First-principles data

formula, symmetry, case, functional, remark, result, measured
hexagonal KTlO2, P63/mmc, -, DFT (r2SCAN), -, volume 15.7 Å³ per atom, -
monoclinic silver bismuth tungstate, C2/m, -, r2SCANh, -, formation energy -1.86 eV per atom, -
CoSn4, P4/nbm, -, r2SCAN+rVV10, the magnetic order is undecided, net magnetic moment 0.03 μB per atom, -
Ti3CAs, Cmcm, -, DFT (r2SCAN), -, volume 13.7 Å³ per atom, -
MnV2TeO7, P-1, -, DFT (r2SCAN), -, formation energy -2.14 eV per atom, -
monoclinic Zn2Te3O8, C2/c, "gap: HSE06, wavelength: 589, thickness: 500", "r2SCAN with independent particles and HSE06's gap, where absorption reaches 1 per μm", -, photon energy at which absorption reaches 1 per μm 4.75 eV, -
hexagonal Hf2GaN, P63/mmc, -, "Ziman's formula (on r2SCAN's electron-phonon coupling, with PBEsol's spin-orbit correction)", -, "rise of the phonon-limited resistivity with temperature at 300 K in r2SCAN, with any correction for spin-orbit coupling 0.377 % per K", -
rhombohedral HfNbC2, R-3m, -, "the Boltzmann equation for a metal (on r2SCAN's electron-phonon coupling, with PBEsol's spin-orbit correction)", -, "mean free path of electrons at 300 K 5.0 nm; phonon-limited resistivity at 300 K 21.97 μΩ cm; resistivity at 300 K of a square wire 8 nm wide in r2SCAN, with any correction for spin-orbit coupling 34.9 μΩ cm; Drude lifetime of the electrons at 300 K in r2SCAN, with any correction for spin-orbit coupling 6.5 fs; ratio of the highest to the lowest resistivity by direction in r2SCAN, with any correction for spin-orbit coupling 1.14; phonon-limited resistivity at 300 K along the best direction in r2SCAN, with any correction for spin-orbit coupling 20.13 μΩ cm", -
double perovskite Ba2FeReO6, -, -, DFT (r2SCAN), -, net magnetic moment 0.30 μB per atom, "saturation moment per atom = 0.304 μB (cubic double perovskite, polycrystal, low temperature)"
tetragonal BiAl2S4, P4/nnc, -, r2SCANh, -, net magnetic moment 0.00 μB per atom, -
orthorhombic silicon(IV) sulfide, Fdd2, "gap: HSE06, wavelength: 589, thickness: 500", "r2SCAN with independent particles and HSE06's gap, at long wavelengths", -, long-wave refractive index by independent particles 2.20; long-wave birefringence by independent particles 0.054, -
monoclinic Fe8Co2Si, C2/m, -, DFT (r2SCAN), -, volume 11.5 Å³ per atom, -